Calculated properties

We ran r²SCAN+rVV10 on cubic As₃In₄P in P4̄3m, No. 215 and found that its net magnetization is 0.00 Bohr magnetons per atom.

We ran r²SCAN on rhombohedral Al₃P₃Si₂ in R3m, No. 160 and found that its net magnetization is 0.00 Bohr magnetons per atom.

We ran r²SCAN on tetragonal CNiY in P4₂/mmc, No. 131 and found that its net magnetization is 0.00 Bohr magnetons per atom.

When tetragonal Mo₁₁Ta₅ in P4/mmm, No. 123 is calculated with r²SCAN, the net magnetization is 0.00 Bohr magnetons per atom.

We ran PBEsol on rhombohedral Al₂Ir₃Ti₃ in R3m, No. 160 and found that its net magnetization is 0.00 Bohr magnetons per atom.

We ran r²SCAN on tetragonal Al₈CaFe₄ in I4/mmm, No. 139 and found that its net magnetization is 0.60 Bohr magnetons per atom.

When monoclinic O₅Pb₃Ti in P2₁, No. 4 is calculated with r²SCAN+rVV10, the net magnetization is 0.00 Bohr magnetons per atom.

We ran HSE06 on RbInTe2 in I4/mcm and found that its net magnetization is 0.00 Bohr magnetons per atom.

When In4Sn3O12 in P-1 is calculated with r²SCAN+rVV10, the net magnetization is 0.00 Bohr magnetons per atom.

We ran r²SCAN on chalcopyrite P₂SiZn in I4̄2d, No. 122 and found that its net magnetization is 0.00 Bohr magnetons per atom.

We ran r²SCAN+rVV10 on tetragonal CuInSe₄Sn in I4̄, No. 82 and found that its net magnetization is 0.00 Bohr magnetons per atom.

When orthorhombic AlFeHf in Cmcm, No. 63 is calculated with r²SCAN, the net magnetization is 0.00 Bohr magnetons per atom.